DFT results

Q: What does GGA-PBE give for the palladium cobalt silicide PdCoSi2 in P21/m, monoclinic (uniaxial strain ε = +2.25% along [100])?
A: The longest distance from Si to its first shell of neighbours is 2.597 Å and the mean transverse strain is -0.901 %.

Task: estimate the GGA-PBEsol result for Pt3NiGe2Si2 in Pm, monoclinic ((100) plane strained biaxially by +3%).
Answer: longest distance from Si to its first shell of neighbours 2.856 Å and strain normal to the (100) plane -2.897 %

Q: What does PBE+D3(BJ) give for Hg6Si2O7 in C2/m (-0.8% uniaxial strain along [100])?
A: The longest distance from Si to its first shell of neighbours is 1.659 Å and the mean transverse strain is 0.353 %.

Q: What does GGA-PBE give for GeSiO4 in C2, monoclinic (uniaxial strain ε = -0.75% along [100])?
A: The longest distance from Si to its first shell of neighbours is 1.648 Å and the mean transverse strain is 0.208 %.

Task: estimate the GGA-PBEsol result for the zirconium titanium silicide ZrTiSi2 in Pmc21, orthorhombic (uniaxial strain ε = -0.5% along [001]).
Answer: longest distance from Si to its first shell of neighbours 2.849 Å and mean transverse strain 0.138 %

Q: What does GGA-PBEsol give for GeSi3O8 in C2/m, monoclinic ((100) plane strained biaxially by +0.75%)?
A: The longest distance from Si to its first shell of neighbours is 1.846 Å and the strain normal to the (100) plane is -0.712 %.

Task: estimate the GGA-PBE result for orthorhombic tridymite (silica) in C2221, orthorhombic (uniaxial strain ε = -1.2% along [100]).
Answer: longest distance from Si to its first shell of neighbours 1.627 Å

Task: estimate the GGA-PBE result for the hafnium molybdenum cobalt silicide HfMoCo2Si2 in Pmc21, orthorhombic ((001) plane strained biaxially by -1.5%).
Answer: longest distance from Si to its first shell of neighbours 2.692 Å and strain normal to the (001) plane 1.268 %

Task: estimate the GGA-PBEsol result for the barium strontium cadmium silicide BaSrCd4Si4 in Cm, monoclinic ((001) plane strained biaxially by +2%).
Answer: longest distance from Si to its first shell of neighbours 2.809 Å and strain normal to the (001) plane -1.117 %

Task: estimate the GGA-PBE result for the cobalt nickel silicide CoNi3Si4 in Pmc21, orthorhombic ((001) plane strained biaxially by +1.6%).
Answer: longest distance from Si to its first shell of neighbours 2.654 Å and strain normal to the (001) plane -1.569 %

Q: What does r²SCAN give for the yttrium aluminum silicide Y2AlSi2 in Immm, orthorhombic?
A: The longest distance from Si to its first shell of neighbours is 2.624 Å.

Q: What does GGA-PBEsol give for MnP-type nickel monosilicide in Pnma, orthorhombic ((001) plane strained biaxially by -1.6%)?
A: The longest distance from Si to its first shell of neighbours is 2.619 Å and the strain normal to the (001) plane is 1.714 %.

Q: What does DFT-LDA give for ZrTiGeSi3 in C2, monoclinic ((001) plane strained biaxially by -2%)?
A: The longest distance from Si to its first shell of neighbours is 3.274 Å and the strain normal to the (001) plane is 0.640 %.

Task: estimate the GGA-PBEsol result for GeSi15 in Amm2, orthorhombic.
Answer: longest distance from Si to its first shell of neighbours 2.399 Å

Task: estimate the DFT-LDA result for Mg2GeSiN4 in Pc, monoclinic (uniaxial strain ε = -1% along [100]).
Answer: longest distance from Si to its first shell of neighbours 1.765 Å and mean transverse strain 0.230 %

Task: estimate the GGA-PBEsol result for TiPdSi2 in Pmc21.
Answer: longest distance from Si to its first shell of neighbours 2.840 Å

Q: What does GGA-PBE give for GeSi4C5 in Cm, monoclinic (pressure: 4 GPa)?
A: The longest distance from Si to its first shell of neighbours is 1.899 Å and the change in volume is -1.848 %.

Task: estimate the r²SCAN result for SiSn in Cm (+1.5% biaxial strain in the (001) plane).
Answer: longest distance from Si to its first shell of neighbours 2.628 Å and strain normal to the (001) plane -0.960 %

Q: What does GGA-PBE give for PtNi3GeSi3 in Pm (+0.8% biaxial strain in the (001) plane)?
A: The longest distance from Si to its first shell of neighbours is 2.874 Å and the strain normal to the (001) plane is -0.861 %.

Task: estimate the GGA-PBEsol result for La2AuGe3Si3 in Amm2 (at 1 GPa).
Answer: longest distance from Si to its first shell of neighbours 2.431 Å and change in volume -1.151 %

Q: What does GGA-PBEsol give for Ge2Si3 in Cm, monoclinic ((010) plane strained biaxially by -1%)?
A: The longest distance from Si to its first shell of neighbours is 2.398 Å and the strain normal to the (010) plane is 0.542 %.

Q: What does r²SCAN give for NaAlSi2O6 jadeite ((001) plane strained biaxially by +1.5%)?
A: The longest distance from Si to its first shell of neighbours is 1.647 Å and the strain normal to the (001) plane is -0.721 %.

Task: estimate the GGA-PBEsol result for Ti2TaVGe2Si6 in C2, monoclinic (uniaxial strain ε = -1% along [010]).
Answer: longest distance from Si to its first shell of neighbours 3.261 Å and mean transverse strain 0.099 %

Q: What does GGA-PBEsol give for the titanium tantalum niobium silicide Ti2TaNbSi8 in Cm, monoclinic (uniaxial strain ε = +0.5% along [001])?
A: The longest distance from Si to its first shell of neighbours is 2.782 Å and the mean transverse strain is -0.105 %.

Task: estimate the GGA-PBE result for Si5GeN8 in Pm, monoclinic ((001) plane strained biaxially by +0.75%).
Answer: longest distance from Si to its first shell of neighbours 1.775 Å and strain normal to the (001) plane -0.538 %

Task: estimate the r²SCAN result for the titanium platinum nickel silicide Ti4PtNi3Si4 in Pm, monoclinic ((001) plane strained biaxially by -1.2%).
Answer: longest distance from Si to its first shell of neighbours 2.673 Å and strain normal to the (001) plane 0.836 %

Q: What does GGA-PBE give for Ta7WC6Si2 in Cm (-1.6% uniaxial strain along [001])?
A: The longest distance from Si to its first shell of neighbours is 2.593 Å and the mean transverse strain is 0.539 %.

Task: estimate the r²SCAN result for GeSi3C3Sn in Cm, monoclinic ((001) plane strained biaxially by +1.5%).
Answer: longest distance from Si to its first shell of neighbours 1.990 Å and strain normal to the (001) plane -0.870 %

Task: estimate the r²SCAN result for SnSiO4 in P21, monoclinic (uniaxial strain ε = +3.6% along [100]).
Answer: longest distance from Si to its first shell of neighbours 1.634 Å and mean transverse strain -0.472 %

Task: estimate the r²SCAN result for SnSi5C2 in Cm, monoclinic ((001) plane strained biaxially by -3%).
Answer: longest distance from Si to its first shell of neighbours 2.300 Å and strain normal to the (001) plane 2.078 %

Q: What does GGA-PBEsol give for HfTi7Si8 in Pmmm (+0.8% uniaxial strain along [010])?
A: The longest distance from Si to its first shell of neighbours is 2.930 Å and the mean transverse strain is -0.318 %.

Task: estimate the GGA-PBE result for CSi2 in C2/m, monoclinic ((100) plane strained biaxially by -2.4%).
Answer: longest distance from Si to its first shell of neighbours 1.933 Å and strain normal to the (100) plane 1.714 %